| Compound | Symmetry | System | Theory | Outer atoms move out from slab middle (Sr) [Å] |
|---|---|---|---|---|
| (013) orthorhombic Al₂Sr₃Ge₂ surface | Immm | outermost layer Sr, subsurface Al | r2SCAN | -0.27 |